Simulation summary

## Sn in Si(001) at +3% strain under Bi at Δμ = −0.99 eV
r2SCAN results
potential at the clearing threshold: -1.06 eV
mean surface stress τ: -0.143 N/m
chemical-potential margin to the nearest phase boundary: 0.074 eV